Calculated properties

Within r2SCAN+U, FeRuO4 (P21/c) (at 600 K) is found to have a frequency below which heat is carried in 100 nm grains (50%) of 107 cm-1 and a frequency below which heat is carried in 100 nm grains (90%) of 240 cm-1.
Er2O4Sr (Pnma, no. 62) (for T = 600 K) was studied in DFT-r2SCAN, where its lattice thermal conductivity (a) equals 2.0 W/(m K), its lattice thermal conductivity (b) equals 4.4 W/(m K) and its lattice thermal conductivity (c) equals 1.9 W/(m K).
Bi2MnO6Y (P1, no. 1) was studied in DFT-HSE06, where its electronic permittivity equals 5.04, its refractive index equals 2.24, its birefringence equals 0.209, its reflectance below the gap equals 0.147 and its electronic polarisability equals 19.9 Å³ per formula unit.
ZrNCl (R-3m) (at 300 K) was studied in r2SCAN+rVV10, where its lattice thermal conductivity (a) equals 20 W/(m K), its lattice thermal conductivity (b) equals 20 W/(m K) and its lattice thermal conductivity (c) equals 1.9 W/(m K).